Calculated properties

r2SCAN-D4/SMD//B3LYP-D4 run on Sn–O bond cleavage in Sn(OH)-OSnOH (a cluster model of SnO) by HF in aqueous solution, microsolvated by 3 extra waters, 1 mol/L etchant, metal binds the entering ligand first (remark: this method missed its lab check; no saddle was found, so a constrained structure stands in for it; includes the metal's uptake of water; the metal may hold too few waters; forms with a further bridge, which can be much lower, were left out) finished: Gibbs energy of the second transition state relative to the separated reactants (Sn-O breaks, 25 °C) = -86.8 kJ/mol
r2SCAN-D4/SMD//B3LYP-D4 run on OH⁻ attack on a Si(OH)3-Ge(SiH3)3 cluster representing SiGe with Si–Ge bond rupture in aqueous medium, 3 additional explicit water molecules, 1 M etchant, associative mechanism (remark: this method missed its lab check; in ωB97M-V/SMD it lies below a neighboring minimum, so is no barrier from that side) finished: Gibbs energy of the second transition state relative to the separated reactants (Si-Ge breaks, 25 °C) = -5.7 kJ/mol
LC-ωPBE-D3(BJ)/SMD//B3LYP-D4 run on the aqueous cleavage of the Si-N bond of Si(SiH3)(NH2)2-NHSiH3 (a cluster model of silicon-rich nitride) by HF with H3O⁺, 3 further explicit waters, etchant at 1 mol/L, its parts already together, associative path (remark: this method missed its lab check; in ωB97M-V/SMD it lies below a neighboring minimum, so is no barrier from that side) finished: Gibbs energy of the second transition state relative to the separated reactants (2 H transfers, 25 °C) = -47.2 kJ/mol
r2SCAN-D4/SMD//B3LYP-D4 run on H2O2-induced Ge–N bond breaking without O–O dissociation at an oxidized germanium nitride surface in water (cluster model: GeF3-NHGe(OH)3), 3 additional explicit water molecules, 1 M etchant, associative mechanism (remark: this method missed its lab check; in ωB97M-V/SMD it lies below a neighboring minimum, so is no barrier from that side) finished: Gibbs energy of the second transition state relative to the separated reactants (H transfer, 25 °C) = -19.1 kJ/mol, Gibbs energy of the fifth transition state relative to the separated reactants (H transfer, 25 °C) = -71.5 kJ/mol
PBE0-D3(BJ)/SMD//B3LYP-D4 run on rupture of the Hf–N linkage of Hf(OH)3-NHHf(OH)3, a molecular model of the oxidised hafnium nitride surface, by the F⁻ anion in aqueous medium, microsolvated by 3 extra waters, 1 mol/L etchant, metal binds the entering ligand first (remark: this method missed its lab check; includes the metal's uptake of water; the metal may hold too few waters; forms with a further bridge, which can be much lower, were left out) finished: Gibbs energy of the second transition state relative to the separated reactants (Hf-N breaks, 25 °C) = -106.6 kJ/mol
PBE0-D3(BJ)/SMD//B3LYP-D4 run on the aqueous cleavage of the Ge-Si bond of Ge(OH)2-Si on an edge of a ten-atom cage cut from silicon and capped with H, as on a (100) face, with Si elsewhere (a cluster model of SiGe) by OH⁻, 3 further explicit waters, etchant at 1 mol/L, associative path (remark: this method missed its lab check; no saddle was found, so a constrained structure stands in for it) finished: Gibbs energy of the second transition state relative to the separated reactants (Ge-Si breaks, 25 °C) = 55.8 kJ/mol
LC-ωPBE-D3(BJ)/SMD//B3LYP-D4 run on the aqueous cleavage of the Si-N bond of SiF3-N(SiH3)2 (a cluster model of silicon nitride) by acid hydrolysis with H3O⁺, 6 further explicit waters, etchant at 1 mol/L, associative path (remark: this method missed its lab check; in ωB97M-V/SMD it lies below a neighboring minimum, so is no barrier from that side; probably too high, as the hydronium must stay beside the bond) finished: Gibbs energy of the second transition state relative to the separated reactants (H transfer, 25 °C) = 24.0 kJ/mol
LC-ωPBE-D3(BJ)/SMD//B3LYP-D4 run on the aqueous cleavage of the Al-P bond of AlCl2(H2O)-PH2 (a cluster model of AlP) by acid hydrolysis with H3O⁺, 3 further explicit waters, etchant at 1 mol/L, hydrolysis (remark: this method missed its lab check; the vibrations don't confirm a saddle; includes the metal's uptake of water; the metal may hold too few waters) finished: Gibbs energy of the second transition state relative to the separated reactants (Al-P breaks, 25 °C) = -63.7 kJ/mol
ωB97M-V/SMD//B3LYP-D4 run on the aqueous cleavage of the Si-N bond of Si(NHSiH3)F2-NHSiH3 (a cluster model of silicon nitride) by H3PO4 with H3O⁺, 3 further explicit waters, etchant at 1 mol/L, its parts already together, associative path (remark: this method missed its lab check; the vibrations don't confirm a saddle) finished: Gibbs energy of the second transition state relative to the separated reactants (Si-N breaks, 25 °C) = 18.6 kJ/mol
r2SCAN-D4/SMD//B3LYP-D4 run on rupture of the silicon–carbon bond of the low-k organosilicate model compound SiF3-CH3 by the F⁻ anion in an aqueous medium, 6 additional explicit water molecules, 1 M etchant, associative mechanism (remark: this method missed its lab check; in ωB97M-V/SMD it lies below a neighboring minimum, so is no barrier from that side; the vibrations don't confirm a saddle) finished: Gibbs energy of the second transition state relative to the separated reactants (Si-O forms, 25 °C) = 10.5 kJ/mol
r2SCAN-D4/SMD//B3LYP-D4 run on the aqueous cleavage of the Si-O bond of Si(OSiH3)2(O⁻)-OSiH3 (a cluster model of SiO2 in an alkali) by F⁻, 3 further explicit waters, etchant at 1 mol/L, associative path (remark: this method missed its lab check; a structure keeps a stray imaginary mode; continuum solvation is poor at so high a charge) finished: Gibbs energy of the second transition state relative to the separated reactants (Si-O forms and Si-O breaks, 25 °C) = 68.1 kJ/mol
ωB97M-V/SMD//B3LYP-D4 run on wet-chemical Ge-Si bond oxidation in SiGe (GeH(OH)2-SiH3 cluster) by aqueous H2O2 containing HF, 3 extra explicit H2O, preassociated etchant at 1 mol/L, multistep oxidation (remark: this method missed its lab check; no saddle was found, so a constrained structure stands in for it) finished: Gibbs energy of the second transition state relative to the separated reactants (Si-O forms, 25 °C) = 3.8 kJ/mol, Gibbs energy of the fourth transition state relative to the separated reactants (Si-F breaks, 25 °C) = 24.1 kJ/mol
ωB97M-V/C-PCM//B3LYP-D4 run on the aqueous cleavage of the Ge-O bond of GeH3-OH by F⁻, 3 further explicit waters, etchant at 1 mol/L, associative path (remark: this method missed its lab check; no saddle was found, so a constrained structure stands in for it; in ωB97M-V/SMD it lies below a neighboring minimum, so is no barrier from that side; a structure keeps a stray imaginary mode) finished: Gibbs energy of the second transition state relative to the separated reactants (Ge-O breaks and H transfer, 25 °C) = 84.9 kJ/mol
LC-ωPBE-D3(BJ)/SMD//B3LYP-D4 run on the aqueous cleavage of the Si-Ge bond of SiH(GeH3)2-GeH3 (a cluster model of SiGe) by F⁻ with NH4⁺, 3 further explicit waters, etchant at 1 mol/L, its parts already together, associative path (remark: this method missed its lab check; no saddle was found, so a constrained structure stands in for it) finished: Gibbs energy of the second transition state relative to the separated reactants (Si-Ge breaks, 25 °C) = 108.9 kJ/mol
LC-ωPBE-D3(BJ)/SMD//B3LYP-D4 run on aqueous-phase hydrolysis of the Si-C linkage by H3O⁺ in the Si(OH)3-CH3 cluster representing a low-κ organosilicate dielectric, dissociative mechanism, 2 additional explicit waters, etchant concentration 1 mol/L (remark: this method missed its lab check; in ωB97M-V/SMD it lies below a neighboring minimum, so is no barrier from that side; probably too high, as the hydronium must stay beside the bond) finished: Gibbs energy of the second transition state relative to the separated reactants (H transfer, 25 °C) = 141.4 kJ/mol
r2SCAN-D4/SMD//B3LYP-D4 run on NH2O⁻ attack on a Si(GeH3)3-GeH3 cluster representing SiGe with Si–Ge bond rupture in aqueous medium, 3 additional explicit water molecules, 1 M etchant, associative mechanism (remark: this method missed its lab check; no saddle was found, so a constrained structure stands in for it) finished: Gibbs energy of the second transition state relative to the separated reactants (Si-Ge breaks, 25 °C) = 50.6 kJ/mol
LC-ωPBE-D3(BJ)/SMD//B3LYP-D4 run on the aqueous cleavage of the Si-Si bond of SiH3-SiH3 (a cluster model of silicon) by NH2O⁻, 3 further explicit waters, etchant at 1 mol/L, associative path (remark: this method missed its lab check; in ωB97M-V/SMD it lies below a neighboring minimum, so is no barrier from that side; the vibrations don't confirm a saddle) finished: Gibbs energy of the second transition state relative to the separated reactants (Si-O forms and Si-Si breaks, 25 °C) = 54.8 kJ/mol
PBE0-D3(BJ)/SMD//B3LYP-D4 run on the aqueous cleavage of the Ge-Ge bond of Ge(OH)-Ge at a corner of a ten-atom cage cut from germanium and capped with H, as on a (111) face (a cluster model of germanium) by HF, 3 further explicit waters, etchant at 1 mol/L, associative path (remark: this method missed its lab check; no saddle was found, so a constrained structure stands in for it) finished: Gibbs energy of the second transition state relative to the separated reactants (Ge-Ge breaks, 25 °C) = 136.0 kJ/mol
r2SCAN-D4/SMD//B3LYP-D4 run on Si–O bond cleavage in Si(OH)2F-OSi(OH)3 (a cluster model of SiO2) by HF in aqueous solution, with 1 more explicit water and 1 M etchant, adduct-forming associative path (remark: this method missed its lab check; in ωB97M-V/SMD it lies below a neighboring minimum, so is no barrier from that side) finished: Gibbs energy of the second transition state relative to the separated reactants (H transfer, 25 °C) = 15.7 kJ/mol
ωB97M-V/SMD//B3LYP-D4 run on OH⁻ attack on an Al(OH)2(H2O)-AsH2 cluster representing AlAs with Al–As bond rupture in aqueous medium, 3 additional explicit water molecules, 1 M etchant, hydrolysis (remark: this method missed its lab check; in ωB97M-V/SMD it lies below a neighboring minimum, so is no barrier from that side; includes the metal's uptake of water; the metal may hold too few waters) finished: Gibbs energy of the second transition state relative to the separated reactants (H transfer, 25 °C) = -58.6 kJ/mol
LC-ωPBE-D3(BJ)/SMD//B3LYP-D4 run on OH⁻ attack on a Si(GeH3)(SiH3)(OH)-GeH3 cluster representing SiGe with Si–Ge bond rupture in aqueous medium, 3 additional explicit water molecules, 1 M etchant, associative mechanism (remark: this method missed its lab check; no saddle was found, so a constrained structure stands in for it) finished: Gibbs energy of the second transition state relative to the separated reactants (Si-Ge breaks, 25 °C) = 30.8 kJ/mol
ωB97M-V/SMD//B3LYP-D4 run on Ge(OH)2F-SiH3 + HO2⁻ reaction in aqueous solution (Ge–Si bond oxidation, SiGe cluster model), 3 more waters included explicitly, 1 mol dm⁻³ etchant, oxidation proceeds stepwise (remark: this method missed its lab check) finished: Gibbs energy of the second transition state relative to the separated reactants (Si-O forms and Ge-O breaks, 25 °C) = 11.9 kJ/mol, Gibbs energy of the second intermediate relative to the separated reactants (with the bond whole, 25 °C) = -12.0 kJ/mol, Gibbs energy of the third transition state relative to the separated reactants (Ge-O forms, Ge-Si breaks, O-O breaks and H transfer, 25 °C) = -1.5 kJ/mol
PBE0-D3(BJ)/SMD//B3LYP-D4 run on hydrolysis of the Ga–Sb bond in the GaSb cluster model GaCl2(H2O)-SbH2 by H2O in aqueous solution, hydrolysis in pure H₂O, 3 explicit waters in addition to the reactants (remark: this method missed its lab check; no saddle was found, so a constrained structure stands in for it; includes the metal's uptake of water; the metal may hold too few waters) finished: Gibbs energy of the second transition state relative to the separated reactants (Ga-Sb breaks, 25 °C) = 75.0 kJ/mol
LC-ωPBE-D3(BJ)/SMD//B3LYP-D4 run on OH⁻ attack on a SiH(GeH3)(SiH3)-GeH3 cluster representing SiGe with Si–Ge bond rupture in aqueous medium, 3 additional explicit water molecules, 1 M etchant, associative mechanism (remark: this method missed its lab check; no saddle was found, so a constrained structure stands in for it) finished: Gibbs energy of the second transition state relative to the separated reactants (Si-Ge breaks, 25 °C) = 44.1 kJ/mol
ωB97M-V/C-PCM//B3LYP-D4 run on aqueous Ge–N bond cleavage by HF and H3O⁺ in the GeF3-NH2 cluster model of an oxidized germanium nitride surface, associative mechanism, 3 additional explicit waters, preformed etchant complex at 1 mol/L (remark: this method missed its lab check; in ωB97M-V/SMD it lies below a neighboring minimum, so is no barrier from that side) finished: Gibbs energy of the second transition state relative to the separated reactants (H transfer, 25 °C) = -1.7 kJ/mol
LC-ωPBE-D3(BJ)/SMD//B3LYP-D4 run on Ti–O bond cleavage in Ti(OH)3-OTi(OH)3 (a cluster model of TiO2) by HBr in aqueous solution, explicit solvation by 3 extra waters, 1 molar etchant in preassociated form, bond from metal to entering group formed first (remark: this method missed its lab check; no saddle was found, so a constrained structure stands in for it; includes the metal's uptake of water; the metal may hold too few waters; forms with a further bridge, which can be much lower, were left out) finished: Gibbs energy of the second transition state relative to the separated reactants (Ti-O breaks, 25 °C) = 13.7 kJ/mol
DLPNO-CCSD(T)/CBS//B3LYP-D4 plus ωB97M-V/SMD solvation run on rupture of the silicon–carbon bond of the low-k organosilicate model compound Si(CH3)(OH)2-CH3 by HF in an aqueous medium, dissociative mechanism, 3 additional explicit waters, etchant concentration 1 mol/L (remark: this method missed its lab check; no saddle was found, so a constrained structure stands in for it) finished: Gibbs energy of the second transition state relative to the separated reactants (Si-F forms and 2 H transfers, 25 °C) = 126.2 kJ/mol
r2SCAN-D4/SMD//B3LYP-D4 run on the aqueous cleavage of the Si-O bond of SiF3-OSn(OH)3 (a cluster model of a silicate of Sn) by water, 3 further explicit waters, in pure water, associative path (remark: this method missed its lab check; in ωB97M-V/SMD it lies below a neighboring minimum, so is no barrier from that side; includes the metal's uptake of water; the metal may hold too few waters; forms with a further bridge, which can be much lower, were left out) finished: Gibbs energy of the second transition state relative to the separated reactants (H transfer, 25 °C) = -40.8 kJ/mol
ωB97M-V/C-PCM//B3LYP-D4 run on the aqueous cleavage of the Zn-O bond of Zn(OH)(H2O)2-OSn(OH)3 (a cluster model of an oxide of In, Ga, Zn or Sn, such as IGZO or ITO) by H2O2 (keeping its O-O bond), 3 further explicit waters, etchant at 1 mol/L, a path on which the metal first binds the new group (remark: this method missed its lab check; in ωB97M-V/SMD it lies below a neighboring minimum, so is no barrier from that side; includes the metal's uptake of water; the metal may hold too few waters; forms with a further bridge, which can be much lower, were left out) finished: Gibbs energy of the second transition state relative to the separated reactants (H transfer, 25 °C) = -108.4 kJ/mol
ωB97M-V/C-PCM//B3LYP-D4 run on aqueous etching of the Hf–O linkage of the cluster Hf(OH)3-OZr(OH)3, a model of doped or mixed HfO2, by H3PO4, microsolvated by 3 extra waters, 1 mol/L etchant, metal binds the entering ligand first (remark: this method missed its lab check; in ωB97M-V/SMD it lies below a neighboring minimum, so is no barrier from that side; a structure keeps a stray imaginary mode; includes the metal's uptake of water; the metal may hold too few waters; forms with a further bridge, which can be much lower, were left out) finished: Gibbs energy of the second transition state relative to the separated reactants (H transfer, 25 °C) = -141.7 kJ/mol
PBE0-D3(BJ)/SMD//B3LYP-D4 run on aqueous hydrolysis of the Si-O bond joining SiF3 and OSi(CH3)3 in a silylated-oxide or low-k-film cluster model, with water as the only reagent, model with 3 extra explicit waters, reacting associatively in pure water (remark: this method missed its lab check; in ωB97M-V/SMD it lies below a neighboring minimum, so is no barrier from that side) finished: Gibbs energy of the second transition state relative to the separated reactants (H transfer, 25 °C) = 22.2 kJ/mol
r2SCAN-D4/SMD//B3LYP-D4 run on aqueous cleavage of the Ti-N bond of Ti(OOH)(OH)2-NHTi(OH)3 (a cluster model of titanium nitride in peroxide) by HF2⁻, microsolvated by 3 extra waters, 1 mol/L etchant, metal binds the entering ligand first (remark: this method missed its lab check; no saddle was found, so a constrained structure stands in for it; a structure keeps a stray imaginary mode; includes the metal's uptake of water; the metal may hold too few waters; forms with a further bridge, which can be much lower, were left out) finished: Gibbs energy of the second transition state relative to the separated reactants (Ti-N breaks, 25 °C) = -36.3 kJ/mol